Task: estimate the r2SCAN with hybrid band edges result for the GaN–amorphous Ho0.7Si0.3O1.41N0.16 interface (remark: a learned potential made the glass; this method failed a lab check: barrier for electrons; 4f levels left out).
Answer: conduction band offset (Ho0.7Si0.3O1.41N0.16 relative to GaN) 1.84 eV

Q: What does r2SCAN+rVV10 with HSE06 band edges give for Pnma YF3(010) on I4/mmm Ca4As2O(001)?
A: The valence-band edge of YF3 above that of Ca4As2O is -6.56 eV and the conduction-band edge of YF3 above that of Ca4As2O is 1.89 eV.

Task: estimate the DFT (PBEsol) result for V5Se4 (I4/m, #87).
Answer: G 72 GPa and E 181 GPa

Q: What does r2SCAN+rVV10 with HSE06 band edges give for CaF2(111) [Fm-3m] with a La(0001) [P6_3/mmc] overlayer, coincidence cell 2 (remark: this method failed a lab check: a barrier's change between two metals on one substrate)?
A: The barrier height ΦBn is 1.92 eV and the barrier height ΦBp is 7.58 eV.

Task: estimate the r2SCAN+rVV10 result for a MoS2/PtTe2 heterobilayer.
Answer: binding energy Eb 16.0 meV/Å², interfacial distance 3.57 Å and interface dipole energy 0.0937 eV

Task: estimate the HSE06 with spin–orbit coupling result for an InP/In0.5Ga0.5As heterostructure, pseudomorphic on In0.5Ga0.5As(001).
Answer: conduction-band edge of In0.5Ga0.5As above that of InP -0.289 eV, valence-band edge of InP above that of In0.5Ga0.5As -0.424 eV, computed Eg(InP) 1.39 eV and computed Eg(In0.5Ga0.5As) 0.681 eV

Q: What does r2SCAN+rVV10 give for a SrMg2As2(0001) [P-3m1]/AlInP2(100) [P-4m2] [zincblende (110)] stack?
A: The work of separation is 0.909 J/m2, the d_min (film–substrate) is 2.46 Å and the interface dipole potential is -1.14 eV.

Q: What does r2SCAN+rVV10 give for Cu(111)/ML HfSe2?
A: The unrelaxed work of adhesion is 0.899 J/m2, the vertical separation dz at the interface is 2.42 Å, the contact work function is 4.95 eV and the sheet-induced vacuum level shift is -0.182 eV.

Task: estimate the r2SCAN+rVV10 result for a SiS2(110) [Ibam]/AlNbO4(001) [C2/m] stack.
Answer: work of separation 0.211 J/m2, d_min (film–substrate) 2.91 Å and interface dipole potential -0.223 eV

Q: What does r2SCAN+rVV10 give for Pm-3m BaMoO3(100) on P21/c La2SiO5(10-1)?
A: The d_min (film–substrate) is 2.07 Å and the interface dipole potential is 0.0769 eV.

Q: What does r2SCAN+rVV10 with HSE06 band edges give for the Si2N2O(100) [Cmc2_1]/CuInSe2(101) [I-42d] heterointerface, coincidence cell 2?
A: The valence-band edge of Si2N2O above that of CuInSe2 is -1.72 eV and the conduction-band edge of Si2N2O above that of CuInSe2 is 4.19 eV.

Task: estimate the r2SCAN+rVV10 result for Ibam SiS2(010) on P-4m2 AlInP2(001) [zincblende (100)].
Answer: work of separation 0.322 J/m2, d_min (film–substrate) 3.13 Å and interface dipole potential -0.693 eV

Task: estimate the r2SCAN+rVV10 result for a CoAl(110) [Pm-3m]/CuBr(110) [F-43m] stack.
Answer: d_min (film–substrate) 2.44 Å and interface dipole potential -0.0410 eV

Q: What does r2SCAN+rVV10 give for a Lu(0001) [P6_3/mmc]/Si(111) [Fd-3m] stack, coincidence cell 2?
A: The d_min (film–substrate) is 2.77 Å and the interface dipole potential is -0.746 eV.

Q: What does r2SCAN+rVV10 with HSE06 band edges give for La2O2Se(0001) [P-3m1] with a Ta(111) [Im-3m] overlayer (remark: this method failed a lab check: a barrier's change between two metals on one substrate)?
A: The barrier height ΦBn is 0.805 eV and the barrier height ΦBp is 2.46 eV.

Task: estimate the r2SCAN+rVV10 with HSE06 band edges result for the CaCd2Sb2(10-11) [P-3m1]/TiO2(101) [P4_2/mnm] heterointerface, coincidence cell 4.
Answer: valence-band edge of CaCd2Sb2 above that of TiO2 3.24 eV and conduction-band edge of CaCd2Sb2 above that of TiO2 0.445 eV

Task: estimate the r2SCAN+rVV10 result for a GaSe/MoSe2 heterobilayer.
Answer: binding energy Eb 14.4 meV/Å², interfacial distance 3.53 Å and interface dipole energy -0.0337 eV

Q: What does r2SCAN+rVV10 give for a TaSb2(10-1) [C2/m]/Ru(0001) [P6_3/mmc] stack, coincidence cell 2?
A: The work of separation is 2.50 J/m2, the d_min (film–substrate) is 2.49 Å and the Φ(TaSb2) − Φ(Ru) is -0.350 eV.

Q: What does r2SCAN+rVV10 give for a Bi2Se3(0001) [R-3m]/CsN3(110) [I4/mcm] stack?
A: The work of separation is 0.118 J/m2, the d_min (film–substrate) is 3.69 Å and the interface dipole potential is 0.842 eV.

Task: estimate the r2SCAN+rVV10 with HSE06 band edges result for InGaO3(0001) [P6_3/mmc] with a LaPd3(111) [Pm-3m] overlayer (remark: this method failed a lab check: a barrier's change between two metals on one substrate).
Answer: barrier height ΦBn -0.0529 eV and barrier height ΦBp 3.35 eV

Q: What does r2SCAN+rVV10 give for P-6m2 NbN(10-10) on Fm-3m PbSe(100) (remark: this method failed a lab check: work of separation)?
A: The work of separation is 0.562 J/m2.

Q: What does HSE06 with r2SCAN's spin-orbit shift give for a ZrSe3/BiTeI heterobilayer?
A: The computed Eg(BiTeI) is 1.17 eV and the computed Eg(ZrSe3) is 1.22 eV.

Task: estimate the HSE06 with r2SCAN's spin-orbit shift result for an In2Se3-tet/GaTe heterobilayer.
Answer: computed Eg(GaTe) 2.11 eV and computed Eg(In2Se3-tet) 1.50 eV

Task: estimate the G0W0 with spin-orbit coupling result for Cd4OS3 (P-43m, #215).
Answer: computed band gap 1.54 eV

Q: What does r2SCAN+rVV10 with HSE06 band edges give for P63/mmc BN(0001) on P21/c HfO2(10-1)?
A: The valence-band edge of BN above that of HfO2 is 1.19 eV and the conduction-band edge of BN above that of HfO2 is 1.04 eV.

Q: What does r2SCAN+rVV10 with HSE06 band edges give for Sb2Se3(100) [Pnma] with a W(111) [Im-3m] overlayer (remark: this method failed a lab check: a barrier's change between two metals on one substrate)?
A: The barrier height ΦBn is 0.911 eV and the barrier height ΦBp is 0.430 eV.

Task: estimate the DFT (r2SCAN) result for SrCaAl4 (F-43m, #216).
Answer: net magnetization 0.00 μB per atom

Task: estimate the r2SCAN+rVV10 with HSE06 band edges result for Cu2SnS3(010) [Cc] with a Cu(111) [Fm-3m] overlayer (remark: this method failed a lab check: a barrier's change between two metals on one substrate).
Answer: barrier height ΦBn -0.0902 eV and barrier height ΦBp 0.693 eV

Task: estimate the HSE06 with spin–orbit coupling result for an In0.375Ga0.625As/In0.8125Ga0.1875P heterostructure, pseudomorphic on In0.375Ga0.625As(001).
Answer: conduction-band edge of In0.8125Ga0.1875P above that of In0.375Ga0.625As 0.321 eV, valence-band edge of In0.375Ga0.625As above that of In0.8125Ga0.1875P 0.441 eV, computed Eg(In0.375Ga0.625As) 0.743 eV and computed Eg(In0.8125Ga0.1875P) 1.51 eV

Task: estimate the r2SCAN+rVV10 with HSE06 band edges result for the Zn2PN3(100) [Cmc2_1]/ZnO(10-10) [P6_3mc] heterointerface.
Answer: valence-band edge of Zn2PN3 above that of ZnO 0.690 eV and conduction-band edge of Zn2PN3 above that of ZnO 2.38 eV

Q: What does r2SCAN with HSE06 band edges give for a Sb contact to BAs(001) (remark: this method failed a lab check: a barrier's change between two contacts on one III–V crystal; this method failed a lab check: a barrier's change between two nitrides or other such compounds on Si or Ge)?
A: The barrier height ΦBn is 1.63 eV and the barrier height ΦBp is 0.134 eV.

Task: estimate the r2SCAN+rVV10 with HSE06 band edges result for the InSe(0001) [P6_3/mmc]/RbDyS2(0001) [R-3m] heterointerface (remark: 4f levels left out).
Answer: valence-band edge of InSe above that of RbDyS2 -1.26 eV and conduction-band edge of InSe above that of RbDyS2 -3.28 eV